{"formula": "Y3Pt2Ag", "sg": "Cmmm, #65", "xc": "r²SCAN", "interband ε2 (0.5 eV)": 50, "interband ε2 (0.75 eV)": 28, "interband ε2 (1 eV)": 16, "interband ε2 (1.25 eV)": 12, "interband ε2 (1.5 eV)": 8.5, "interband ε2 (2 eV)": 8.5}
{"formula": "Y2CoRh", "sg": "P4/mmm, #123", "xc": "r²SCAN", "field gradient Vzz (Rh) [×10²¹ V/m²]": 1.91, "field gradient's asymmetry (Rh)": 0.00}
{"formula": "Ra2NiNpO6", "sg": "Fm-3m, #225", "xc": "r2SCAN+U", "sizes of spin moments (with spin-orbit coupling, Ni) [μB]": 1.68, "sizes of spin moments (with spin-orbit coupling, Np) [μB]": 1.12, "net spin moment (with spin-orbit coupling) [μB per formula unit]": 2.94}
{"formula": "Sr2MgAg3Ge4", "sg": "P-4m2, #115", "xc": "r²SCAN", "width of hyperbolic range [eV]": 0.00, "mean interband ε2 from 800 to 2500 nm": 31}
{"formula": "Ga4Bi3As", "sg": "P-43m, #215", "xc": "r2SCAN+rVV10", "shear modulus [GPa]": 27.8, "Young's modulus [GPa]": 70.4, "Poisson ratio": 0.27, "density [g/cm³]": 7.00, "hydrostatic bulk modulus [GPa]": 50.0, "universal anisotropy index": 0.45}
{"formula": "Ni13Ir3", "sg": "Amm2, #38", "xc": "r²SCAN", "electrons per atom (filled shells, Ni 3d)": 8.8, "band centre from the Fermi level (filled shells, Ni 3d) [eV]": -2.33, "electrons per atom (filled shells, Ir 5d)": 8.0, "band centre from the Fermi level (filled shells, Ir 5d) [eV]": -3.69}
{"formula": "Ba3AlO4", "sg": "Pnma, #62", "xc": "r²SCAN", "field gradient Vzz (Al) [×10²¹ V/m²]": -1.17, "field gradient's asymmetry (Al)": 0.18, "quadrupole coupling size (Al) [MHz]": 4.16, "highest NQR line (Al) [MHz]": 1.24}
{"formula": "Cs5Tl2Br12", "sg": "P-1", "xc": "r2SCAN+rVV10", "mean Bader basin volume (Cs) [Å³]": 39.9, "mean Bader basin volume (Tl) [Å³]": 23.3, "mean Bader basin volume (Br) [Å³]": 42.0}
{"formula": "alpha-sodium metaaluminate", "xc": "r2SCAN with spin–orbit coupling", "valence spin splitting [meV]": 0.00, "valence spin splitting coefficient α [eV Å]": 0.00, "conduction spin splitting [meV]": 0.00, "conduction spin splitting coefficient α [eV Å]": 0.00}
{"formula": "Y2MgIr5B2", "sg": "P4/mbm, #127", "xc": "r²SCAN", "states at the Fermi level [per eV per atom]": 0.29}
{"formula": "C10H10N4", "sg": "P21212, #18", "xc": "r2SCAN+rVV10", "formation energy [eV/atom]": 0.00}
{"formula": "MgZn3Te4", "sg": "I-42m, #121", "xc": "r2SCAN+rVV10", "hole mass (in the ab plane) [m_e]": 0.59, "hole mass (along c) [m_e]": 0.59}